Simulation summary

At the LDA level, the Au_Cu defect in tetragonal Ir4CuAl5 (space group P4/mmm, tetragonal) (1 in 4) shows a DOS within ~0.4 eV of E_F of 0.250 states/eV per atom.